According to r²SCAN, a single indium vacancy near the interface of fully strained In0.5Ga0.5As on (001)-oriented InP (3.7 Å into the InP from interface 1, site bonded to 4 P) (remark: one site in one model; one charge is only metastable; the same calculation in HSE06 missed its lab check) has a -2/-3 trap level above the In0.5Ga0.5As valence band edge of 0.29 eV. At the HISS level, As on Ga's site with added H near the interface of Al2O3 on cation-terminated In0.5Ga0.5As(001) (3.1 Å from interface 1 into the In0.5Ga0.5As, whose upper (001) face is cation-terminated and abuts Al2O3) (remark: one site in one model; one charge is only metastable; the passivant doesn't stay bonded at the defect; its depth differs with its charge; the same calculation in HSE06 missed its lab check) shows a +1/0 trap level above the In0.5Ga0.5As valence band edge of 1.08 eV and a +1/-1 trap level above the In0.5Ga0.5As valence band edge of 1.00 eV.